Computed values

According to HSE06 on r2SCAN geometries, an added Li atom in borophosphosilicate glass, 3 B + 2 P per 14 Si (total charge +1, sample mean over the set of cells) (remark: not checked against measurements; the glass is a bond-switching model) has a migration barrier over 10 Å from the lowest-energy site of 1.56 eV. At the r2SCAN+rVV10 level, SiH₂Cl₂ adsorbate on a clean RuAl(110) substrate (molecular adsorbate, areal density 1.00 nm⁻²) (remark: this method missed its lab check; at best metastable, as a reacted form is lower in r2SCAN+rVV10) shows an E_ads (negative for stable adsorption) of -0.89 eV. According to HSE06 on r2SCAN geometries, an O atom (of a hydroxyl; neighbours Ga at 1.86 Å (which has 4 O), Zn at 2.15 Å (4 O); H at 0.972 Å; 0.97 Å from the defect) at interstitial H (charge -1; as a hydroxyl; nearest metals Ga at 2.3 Å, Zn at 2.8 Å, Ga at 3.0 Å, Ga at 3.1 Å and Ga at 3.1 Å) in amorphous Ga-Zn oxide (Ga:Zn = 5:1) (remark: such values missed their lab check; a learned potential made the glass; metals trap two of the electrons, and in HSE06 such forms are almost never as stable as charge +1; the sign means little, as η is near 1) has a NQCC C_Q for ¹⁷O of -7.05 MHz and a quadrupolar asymmetry parameter η_Q of 0.98. According to rev-vdW-DF2, the band of the Hf-Cl stretch of Cl bonded to Hf (one mode per cell) at the reacting site after the step HfCl4 → HfCl3* + Cl* on adsorbate-free α-Al₂O₃(0001) (slab model with a cell area of 1.4 nm²) (remark: not checked against measurements; the product may have lower forms; less sure, as it couples to atoms that were held) has an integrated IR absorption intensity per cell, polarised along the surface normal of 9.5 km/mol.